Computed values

When AuLaAs [P6$_3$/mmc] is calculated with mBEEF, the N(E) within ~0.4 eV of E$_F$ is 0.628 states/eV per atom.